Calculations on the reaction (CH3)3CNH2* + O* → CH3C(CH2)(CH3)NH2* + OH* on Mo(110) with harmonic transition-state theory on optB88-vdW//rev-vdW-DF2 (remark: the same calculation in rev-vdW-DF2 missed its lab check on barriers) yield a log10 of the forward rate constant in site⁻¹ s⁻¹ at 200 °C and unit coverages of -3.3, a log10 of the forward rate constant in site⁻¹ s⁻¹ at 300 °C and unit coverages of -0.7, a log10 of the forward rate constant in site⁻¹ s⁻¹ at 400 °C and unit coverages of 1.2 and a log10 of the reverse rate constant in s⁻¹ at 300 °C, per site at unit coverages of 5.5.